1. Bi3CuO6 (P2/m): r²SCAN+U+rVV10 bulk modulus B 101 GPa
2. rhombohedral Mg2Hf3Ta2N8H2 (#166): r²SCAN bulk modulus B 129 GPa
3. orthorhombic PbMnGeO4 (#62): r²SCAN+U+rVV10 bulk modulus B 91 GPa
4. NiIr7 (Fm-3m): r²SCAN bulk modulus B 351 GPa
5. Fe2VO5 (Cmc21): r²SCAN+U bulk modulus B 183 GPa
6. CuMgNi2O4 (C2/m): r²SCAN+U bulk modulus B 185 GPa
7. V2Fe4SnGe (P4/mmm): r²SCAN bulk modulus B 164 GPa
8. TeF6 (Pnma): r²SCAN+rVV10 bulk modulus B 14 GPa